Simulation summary

GaSb (+0.8% biaxial strain in the (110) plane) was studied in MACE-MPA-0+D3(BJ) (machine-learned potential), where its min. optical phonon freq. at Γ (imag. as negative) equals 205.8 cm-1.
SbSn2Ti2Y [P4mm] (at 2 GPa) was studied in AM05, where its volume per atom equals 23.4 Å^3/atom.
HfRu2NiSi4 [Pm] was studied in r2SCAN, where its crystallographic density D_x equals 7.987 g/cm^3, its mean nearest-neighbour distance equals 2.357 Å, its length of lattice vector a equals 6.036 Å, its length of lattice vector b equals 3.073 Å, its length of lattice vector c equals 6.186 Å and its conventional-cell β equals 91.77 deg.
CGe3Si4 [P-43m] was studied in PBE, where its D(E_F) equals 0.060 states/eV per atom.
Within PBE, AsCa6Cl6P [P4/mmm] is found to have a length of lattice vector a of 5.748 Å, a length of lattice vector c of 11.49 Å, a crystallographic density D_x of 2.445 g/cm^3 and a mean nearest-neighbour distance of 2.858 Å.
CoFe4Ni3 [I4/mmm] (-1.5% uniaxial strain along [001]) was studied in PBEsol, where its N(E) within ~0.2 eV of E_F equals 0.855 states/eV per atom, its spin polarization P close to the Fermi level equals -34.56 %, its highest spin magnetic moment among all atomic sites equals 2.511 μ_B, its elastic strain energy equals 0.972 meV per atom and its stress along the uniaxial loading direction (positive for tension) equals -2.074 GPa.
Rb2YAuCl6 [Fm-3m] was studied in PBE, where its calculated minimum direct band gap equals 2.493 eV.
Within WC, MgAg2 [Cmcm] (at 12 GPa) (remark: doubtful: it relaxed to a cell whose proportions differ from the given one's by over 8%) is found to have a volume per atom of 15.6 Å^3/atom.